Simulation summary

[GGA-PBEsol] NbCo2Cu (space group P4/mmm), on the lattice of NbCo2Al: N(E) within ~0.2 eV of EF = 1.409 states/eV per atom, mean Fermi velocity ⟨vF⟩ = 2.682 10⁵ m/s, unscreened plasma energy averaged over polarisation directions = 5.537 eV, basal-plane Drude plasma energy ħω_p = 5.637 eV, c-axis Drude plasma frequency = 5.333 eV, orientationally averaged ρλ figure of merit = 5.640 10⁻¹⁶ Ω m²
[GGA-PBEsol] RhCuAg2 (space group #123): N(E) within ~0.2 eV of EF = 0.844 states/eV per atom, mean Fermi velocity ⟨vF⟩ = 3.791 10⁵ m/s, DOS spin polarization near EF = -25.79 %, VRH shear modulus G = 51.19 GPa, Young's modulus E in the Hill approximation = 138.9 GPa, single-crystal elastic constant C11 = 245.5 GPa
[GGA-PBEsol] Ti2VCN2 (space group #107), keeping the Ti2HfCN2 lattice: N(E) within ~0.2 eV of EF = 0.510 states/eV per atom, unscreened plasma energy averaged over polarisation directions = 4.944 eV, basal-plane Drude plasma energy ħω_p = 5.771 eV, c-axis Drude plasma frequency = 2.596 eV, orientationally averaged ρλ figure of merit = 9.021 10⁻¹⁶ Ω m², ρλ perpendicular to the c-axis = 6.796 10⁻¹⁶ Ω m²
[r²SCAN] Hf2NbCN2 (space group #156): N(E) within ~0.2 eV of EF = 0.281 states/eV per atom, VRH shear modulus G = 181.7 GPa, Young's modulus E in the Hill approximation = 446.1 GPa, single-crystal elastic constant C11 = 506.4 GPa, single-crystal elastic constant C12 = 138.5 GPa, single-crystal elastic constant C13 = 173.4 GPa
[GGA-PBEsol] TiMoN (space group #156): N(E) within ~0.2 eV of EF = 0.399 states/eV per atom, mean Fermi velocity ⟨vF⟩ = 4.959 10⁵ m/s, VRH shear modulus G = 134.2 GPa, Young's modulus E in the Hill approximation = 340.7 GPa, single-crystal elastic constant C11 = 463.2 GPa, single-crystal elastic constant C12 = 108.3 GPa
[GGA-PBEsol] In2AlP2Sb (space group P3m1), on the lattice of Ga2AlP2Sb: N(E) within ~0.2 eV of EF = 0.134 states/eV per atom
[GGA-PBEsol] AgAuSn2 (space group #164): N(E) within ~0.2 eV of EF = 0.354 states/eV per atom, mean Fermi velocity ⟨vF⟩ = 10.49 10⁵ m/s, VRH shear modulus G = 21.80 GPa, Young's modulus E in the Hill approximation = 59.94 GPa, single-crystal elastic constant C11 = 100.9 GPa, single-crystal elastic constant C12 = 77.82 GPa
[GGA-PBEsol] LaRu2P2 (space group #139): N(E) within ~0.2 eV of EF = 0.489 states/eV per atom, VRH shear modulus G = 75.90 GPa, Young's modulus E in the Hill approximation = 189.3 GPa, single-crystal elastic constant C11 = 310.1 GPa, single-crystal elastic constant C12 = 123.2 GPa, single-crystal elastic constant C13 = 83.48 GPa